Comparing methods with experiment: density

### pyrochlore Ho2Ti2O7
| source | value | notes |
|---|---|---|
| experiment | 6940 kg/m³, or 6.94 g/cm³ | - |
| r2SCAN+U | 7.01 g/cm³ | calculated |
| PBE0 | 7.06 g/cm³ | calculated |
| hybrid DFT (HSE06) | 7.06 g/cm³ | calculated |
| DFT (r2SCAN) | 7.03 g/cm³ | calculated |

### Sr3Ce(CO3)3(PO4) (R3m)
| source | value | notes |
|---|---|---|
| experiment | 3.81 g/cm³ | daqingshanite-(Ce), trigonal, single crystal, directly measured, natural mineral |
| experiment | 3.71 g/cm³ | daqingshanite-(Ce), trigonal, single crystal, calculated from measured cell, natural mineral, X-ray density |
| r2SCAN+U | 4.15 g/cm³ | calculated |

### demicheleite-(Br) (BiSBr) (Pnma)
| source | value | notes |
|---|---|---|
| experiment | 6.83 g/cm³ | 298 K, X-ray |
| r2SCAN+D4 | 6.4 g/cm³ | calculated |
| PBE+D3(BJ) | 6.629 g/cm³ | calculated |
| rev-vdW-DF2 | 6.47 g/cm³ | calculated |
| optB86b-vdW | 6.51 g/cm³ | calculated |
| r2SCAN+D3(BJ) | 6.469 g/cm³ | calculated |

### demicheleite-(I) (BiSI) (Pnma)
| source | value | notes |
|---|---|---|
| experiment | 6.75 g/cm³ | paraelectric phase I, X-ray density |
| r2SCAN+D3(BJ) | 6.551 g/cm³ | calculated |
| PBE+D3(BJ) | 6.821 g/cm³ | calculated |
| DFT (PBEsol) | 6.814 g/cm³ | calculated |
| rev-vdW-DF2 | 6.61 g/cm³ | calculated |
| DFT (r2SCAN) | 6.217 g/cm³ | calculated |

### Na2Al2Si3O10·2H2O (Fdd2)
| source | value | notes |
|---|---|---|
| experiment | 2.3 g/cm³ | natrolite |
| experiment | 2.245 g/cm³ | natrolite, 298 K, X-ray |
| experiment | 2.23 g/cm³ | natrolite |
| experiment | 2.25 g/cm³ | natrolite |
| DFT (r2SCAN) | 2.26 g/cm³ | calculated |

### strontium hexaferrite (SrFe12O19)
| source | value | notes |
|---|---|---|
| experiment | 5.1 g/cm³ | magnetoplumbite, 298 K |
| experiment | 5.101 g/cm³ | M-type hexagonal |
| r2SCANh | 5.16 g/cm³ | calculated |
| r2SCAN+U | 5.07 g/cm³ | calculated |

### LaH3O3 (P63/m)
| source | value | notes |
|---|---|---|
| experiment | 4453 kg/m³, or 4.453 g/cm³ | hexagonal |
| experiment | 4.44 g/cm³ | - |
| experiment | 4.45 g/cm³ | hexagonal |
| experiment | 4.445 g/cm³ | hexagonal |
| DFT (LDA) | 4.776 g/cm³ | calculated |

### AmI2 (P21/c)
| source | value | notes |
|---|---|---|
| experiment | 6.6 g/cm³ | EuI2 type |
| DFT (PBEsol) | 7.425 g/cm³ | calculated |
| r2SCAN+rVV10 | 7.06 g/cm³ | calculated |

### Ba2SnS4 (P21/c)
| source | value | notes |
|---|---|---|
| experiment | 4.09 g/cm³ | α, monoclinic, directly measured density |
| experiment | 4.24 g/cm³ | α, monoclinic, X-ray diffraction |
| r2SCAN+rVV10 | 4.31 g/cm³ | calculated |
| hybrid DFT (HSE06) | 4.22 g/cm³ | calculated |
| DFT (r2SCAN) | 4.21 g/cm³ | calculated |

### parakeldyshite (Na2ZrSi2O7) (P-1)
| source | value | notes |
|---|---|---|
| experiment | 3.34 g/cm³ | triclinic, single crystal, X-ray density, X-ray diffraction |
| experiment | 3.4 g/cm³ | parakeldyshite, synthetic, calculated from X-ray cell |
| DFT (r2SCAN) | 3.4 g/cm³ | calculated |

### theta-CuAl2 (I4/mcm)
| source | value | notes |
|---|---|---|
| experiment | 4.35 g/cm³ | - |
| experiment | 4.357 g/cm³ | C16 |
| DFT (PBEsol) | 4.492 g/cm³ | calculated |
| r2SCAN+rVV10 | 4.54 g/cm³ | calculated |
| DFT (PBE) | 4.36 g/cm³ | calculated |
| DFT (r2SCAN) | 4.52 g/cm³ | calculated |
| DFT (LDA) | 4.63 g/cm³ | calculated |

### wurtzite-stannite Cu2HgSiS4
| source | value | notes |
|---|---|---|
| experiment | 5.2271 g/cm³ | orthorhombic, X-ray density |
| experiment | 5.218 g/cm³ | wurtz-stannite, 300 K, X-ray |
| r2SCAN+rVV10 | 5.3 g/cm³ | calculated |
| HSE06+D3 | 5.37 g/cm³ | calculated |
| r2SCANh | 5.23 g/cm³ | calculated |
| hybrid DFT (HSE06) | 5.14 g/cm³ | calculated |
| DFT (r2SCAN) | 5.23 g/cm³ | calculated |

### C54 TiSi2 (Fddd)
| source | value | notes |
|---|---|---|
| experiment | 4.15 g/cm³ | orthorhombic, theoretical density |
| DFT (PBE) | 4.064 g/cm³ | calculated |
| revTPSS | 4.18 g/cm³ | calculated |
| DFT (PBEsol) | 4.175 g/cm³ | calculated |
| DFT (LDA) | 4.248 g/cm³ | calculated |
| DFT (r2SCAN) | 4.12 g/cm³ | calculated |

### KAuCl4 (P21/c)
| source | value | notes |
|---|---|---|
| experiment | 3.75 g/cm³ | monoclinic |
| experiment | 3.79 g/cm³ | pycnometry |
| DFT (PBEsol) | 3.761 g/cm³ | calculated |
| r2SCAN+rVV10 | 3.88 g/cm³ | calculated |
| DFT (r2SCAN) | 3.665 g/cm³ | calculated |

### Li3Al(BO3)2 (P-1)
| source | value | notes |
|---|---|---|
| experiment | 2.388 g/cm³ | calculated from X-ray cell, X-ray diffraction |
| DFT (r2SCAN) | 2.41 g/cm³ | calculated |

### Tl2GeTe5 (P4/mbm)
| source | value | notes |
|---|---|---|
| experiment | 7.34 g/cm³ | tetragonal, X-ray density |
| r2SCAN+rVV10 | 7.19 g/cm³ | calculated |